Sc3Ir2In3 in P-62m, on the lattice of Ti3Ir2In3 by mBEEF => average DOS within approximately ±0.2 eV of the Fermi level 0.570 states/eV per atom
LiSn2Cl5 in P1, no. 1 by GGA-PBEsol => G_Hill 6.62 GPa, Hill Young's modulus E_H 16.72 GPa, Poisson's ratio (Voigt–Reuss–Hill average) 0.263, longitudinal wave velocity of the polycrystalline aggregate 2.515 km/s, aggregate shear-wave velocity V_S 1.427 km/s
wurtzite CdO in P6_3mc, no. 186, B4-type starting model by RPA@r²SCAN => enthalpy of formation -1.2 eV/atom [lab value: CdO (Fm-3m): formation enthalpy -256.1 kJ/mol (298 K)]
Ta2C in P-31m, no. 162 by SG4 (remark: without LO-TO splitting) => maximum zone-center phonon frequency (no LO-TO splitting) 701 cm-1
double perovskite NaLa2TaO6 by GGA-PBEsol => static dielectric constant κ 28
TiNbFe in Imma, no. 74 by GGA-PBEsol => lowest optical phonon frequency at Γ (imaginary shown as negative) 21.02 cm-1
TiTaSnSe6 in P3m1, no. 156, at the lattice parameters of HfTaSnSe6 by DFT-LDA => average DOS within approximately ±0.2 eV of the Fermi level 0.387 states/eV per atom
PdCuZn2 in P4/mmm, no. 123 by AM05 => V/N 13 Å3/atom
Ca2FeO3 in Immm, no. 71 by HSE (remark: doubtful) => lowest optical phonon frequency at Γ (imaginary shown as negative) -62.13 cm-1
SrAl2S4 in I422, no. 97 by GGA-PBEsol => bulk modulus B_0 40 GPa
HfS3 in P2_1/m, no. 11, +2% strain applied along the [100] axis by PET-OMat-S+D3(BJ) (machine-learned potential) => strain energy per atom 2.728 meV per atom, uniaxial stress (+ tensile, − compressive) 2.135 GPa
RbHS in Cmcm, +1% biaxial strain in the (001) plane by r²SCAN+D3(BJ) => static dielectric constant κ 6